Simulation summary

IrO2 (space group P42/mnm), Pd on Ir's site | r2SCAN | Pd Bader charge 1.50 e | atomic magnetic moment of palladium 0 μB | trace of the relaxation volume tensor 0.3 Å^3 | shortest Pd-O interatomic distance 1.99 angstrom